{"formula": "MgAl2GeN4", "sg": "I-42m", "case": "(100) biaxial strain, ε = +3%", "xc": "SevenNet-0 (machine-learned potential)", "average volume per atom [A^3/atom]": 12}
{"formula": "CuGa3As2Te2", "sg": "P-4m2", "case": "(110) biaxial strain, ε = -0.5%", "xc": "LDA", "average volume per atom [A^3/atom]": 24}
{"formula": "MgGeTe2", "sg": "R-3m", "xc": "PET-OMat-S (machine-learned potential)", "average volume per atom [A^3/atom]": 27}
{"formula": "Mo4SiGe", "sg": "I422", "xc": "LDA", "average volume per atom [A^3/atom]": 14}